{"formula": "a-HfO2 with an OH site density of 6.7 sites/nm²", "case": "HfCl4 adsorbed on a full inhibitor layer of 1,2-ethanedithiol (bound by ethanedithiol + OH* → C2H5S2* + H2O; 3.3 per nm²), less one molecule per cell,, A = 1.19 nm² per cell", "xc": "transition-state theory on r2SCAN+rVV10", "remark": "not checked against measurements; one patch of a glass that a learned potential made; with estimated vibrations", "Arrhenius activation energy of molecular desorption (250 °C) [eV]": 1.30, "log10 of the prefactor of molecular desorption in s⁻¹ (250 °C)": 17.7, "log10 of the rate constant of molecular desorption in s⁻¹ (150 °C)": 2.1, "log10 of the rate constant of molecular desorption in s⁻¹ (250 °C)": 5.1, "log10 of the rate constant of molecular desorption in s⁻¹ (350 °C)": 7.1}